| Crystal | Symmetry | Theory | Electron effective mass [m₀] |
|---|---|---|---|
| Y$_{2}$CuScTe$_{5}$ | Cmc2$_{1}$ | r²SCAN+rVV10 | 0.45 |